DFT results

- GdSbI6 (space group C2): r2SCAN+rVV10 site moments (Gd) 7.01 μB
- Ca2EuSbBr3 (space group P4/mmm): r2SCAN+rVV10 electrons per atom (filled shells, Sb 5p) 4.7, band centre from the valence band top (filled shells, Sb 5p) -2.29 eV, electrons per atom (filled shells, Br 4p) 5.6, band centre from the valence band top (filled shells, Br 4p) -5.12 eV
- YScO3 (space group Ibca): GW (G₀W₀@r2SCAN) theoretical least direct gap 6.26 eV, quasiparticle weight at valence top 0.77, quasiparticle weight at conduction bottom 0.82, theoretical band gap with spin-orbit coupling 6.23 eV, theoretical least direct gap with spin-orbit coupling 6.26 eV; vs observed: YScO3 (phase not stated): band gap = 5.8 eV (film, co-sputtered on Ge)
- C7H8ClCuN3O2 (space group P-1): r2SCAN+rVV10 elastic constant (C44) 14.6 GPa, elastic constant (C55) 5.7 GPa, elastic constant (C66) 10.7 GPa, elastic constant (C14) 2.8 GPa, elastic constant (C15) -0.5 GPa, elastic constant (C16) -0.6 GPa
- C10H16ClN (space group P21): r2SCAN+rVV10 distance to the next valence band 0.04 eV
- PtAu7 (space group Fm-3m): r2SCAN meta-GGA formation energy 0.00 eV per atom
- yttrium oxycyanamide (space group P63/mmc): GW (G₀W₀@r2SCAN) theoretical least direct gap 5.97 eV, quasiparticle weight at valence top 0.79, quasiparticle weight at conduction bottom 0.85, theoretical band gap with spin-orbit coupling 5.92 eV, theoretical least direct gap with spin-orbit coupling 5.95 eV
- CoRh2IrO8 (space group P2/m): r2SCAN+U shear modulus 108 GPa, Young's modulus 283 GPa, Poisson ratio 0.31, density 8.07 g/cm³, hydrostatic bulk modulus 244 GPa, universal anisotropy index 2.8